According to HSE06, Ca on Al's site next to Ti on Al's site in wurtzite AlN in P63mc (charge -1, spin 1/2, about Cs symmetry, nucleus: Al with 4 N at 1.83 to 1.90 Å, 3.1 Å from the atom with the most spin, mean of 2 alike) (remark: the isotropic part lacks core polarization) has an isotropic ²⁷Al hyperfine coupling a of 15.5 MHz and an axial ²⁷Al hyperfine coupling b (A∥ = a + 2b) of 0.89 MHz.